* Sr2ZnAl3 (010) surface [Cm, No. 8], 7.0 Å slab: r2SCAN density of states within about 0.2 eV of the Fermi energy 0.676 states/eV per atom
* TiCoNiCu [P4mm], (110) surface, 8.4 Å film: PBEsol work function 4.60 eV
* GaAl2N2P (11-20) surface [P3m1, No. 156], 8.3 Å slab: r2SCAN theoretical bandgap 0.86 eV
* Hf5Co4Zn [P4/mmm], (110) surface, 4.4 Å film: PBEsol mean distance to the closest neighbouring atom 2.478 Å, slab thickness d between the centres of the outermost atoms 2.247 Å, shortest interatomic contact 2.412 Å
* NiTi2O5 (001) surface [Cmcm, No. 63], 9.8 Å slab: HSE06 E_vac − E_CBM 2.94 eV
* Sr2Cu6As5 [I4/mmm]: LDA density of states within about 0.4 eV of the Fermi energy 0.310 states/eV per atom
* CsLiMgS2 [I-4m2], (100) surface, 8.3 Å film: HSE06 mean distance to the closest neighbouring atom 2.618 Å, slab thickness d between the centres of the outermost atoms 10.03 Å, shortest interatomic contact 2.342 Å
* FeTeO3F [P21/c], neutral O vacancy (site 3 of 3), 48-atom cell, from the pure elements: r2SCAN (remark: not the ground state) formation energy E_f 3.51 eV
* ordered Ba0.5Sr0.5Au2 (11-20) surface [P6/mmm, No. 191], 9.5 Å slab: LDA work function 3.69 eV
* YRu2Ga2B [P4/mmm, No. 123], neutral vacant Ga site (Va_Ga), simulation box of 24 atoms: r2SCAN density of states within about 0.4 eV of the Fermi energy 0.410 states/eV per atom
* Ba3Cu2O5 (010) surface [Immm, No. 71], 4.0 Å slab: PBEsol E_vac − E_CBM 3.18 eV
* La2Zn4Al3Si [P-4m2, No. 115], neutral antisite Si on the Zn sublattice (Si_Zn) (site 2 of 3), simulation box of 40 atoms: PBEsol density of states within about 0.4 eV of the Fermi energy 0.282 states/eV per atom
* Hf6RuS [P-1, No. 2]: BEEF-vdW density of states within about 0.4 eV of the Fermi energy 0.655 states/eV per atom
* Ca2Ir3AuGe4 [P-4m2], neutral Au-on-Ge antisite (site 2 of 3), 30-atom cell: HSEsol (remark: doubtful: the average over energy may be far from the value at the Fermi level itself, and can even change the other way) density of states within about 0.4 eV of the Fermi energy 0.472 states/eV per atom
* YMnFeGe2 (100) surface [I-4m2, No. 119], 7.8 Å slab: PBEsol density of states within about 0.2 eV of the Fermi energy 0.809 states/eV per atom, spin polarization P close to the Fermi level -32.43 %, maximum spin magnetic moment on a single atom 2.817 Bohr magnetons
* AgCdAlTe3 [Cm, No. 8]: HSE06 shortest interatomic contact 2.575 Å